Within r²SCAN, the (100) surface of TiVGe2Si2 (C2) (4.2 Å film) is found to have a vacuum work function of 4.4 eV.
The (100) surface plane of TaAs (tantalum arsenide) (No. 109) (5.1 Å film) was studied in GGA-PBE, where its vacuum work function equals 4.6 eV.
the Al1 In1 N2(11-20) surface (No. 166) (4.6 Å film) was studied in GGA-PBE, where its vacuum work function equals 4.5 eV.
the Mo3 W1(010) surface (No. 65) (4.4 Å film) was studied in DFT-LDA, where its vacuum work function equals 4.7 eV.
An In substitutional on Pt (In_Pt) in a sheet of PtTe2 (platinum ditelluride) (25% In) was studied in r²SCAN, where its vacuum work function equals 5.0 eV.
Within r²SCAN, the Pd1 Sn4(001) surface (No. 68) (12.8 Å film) is found to have a vacuum work function of 4.4 eV.
the In1 Tl1(10-10) surface (No. 166) (5.0 Å film) was studied in GGA-PBE, where its vacuum work function equals 3.9 eV.
Within vdW-DF-cx, the fluorite-type cobalt disilicide(111) surface (No. 225) (6.1 Å film) is found to have a vacuum work function of 5.3 eV. Experiment gives CoSi2 (Fm-3m) a work function of 4.4 eV.
The (10-10) surface of ZrAlN2 (P-3m1) (5.2 Å film) was studied in GGA-PBE, where its vacuum work function equals 4.0 eV.
the Ba1 Mg2 N2(110) surface (No. 10) (10.7 Å film) was studied in GGA-PBE (remark: doubtful: the cells may differ in a second way, such as a distortion that only some of them made, so their differences needn't come from the stated change), where its vacuum work function equals 2.4 eV.
the C5 Hf4 Ti1(100) surface (No. 12) (4.6 Å film) was studied in GGA-PBE, where its vacuum work function equals 4.1 eV.
A (0001) film of HfTi3 (about 9 Å thick) was studied in r²SCAN, where its vacuum work function equals 4.5 eV.
Within GGA-PBEsol, the C1 Ge1 Pb2(11-20) surface (No. 160) (8.2 Å film) (remark: doubtful: the cells may differ in a second way, such as a distortion that only some of them made, so their differences needn't come from the stated change) is found to have a vacuum work function of 3.8 eV.
Within GGA-PBE, the (10-10) surface of PtAu (R-3m) (4.1 Å film) is found to have a vacuum work function of 5.5 eV.
the Ge2 Si2 Ti1 Zr1(110) surface (No. 22) (11.0 Å film) was studied in r²SCAN, where its vacuum work function equals 3.9 eV.
Within revPBE, the Ni1 Pt1 Si2(110) surface (No. 99) (9.2 Å film) is found to have a vacuum work function of 4.6 eV.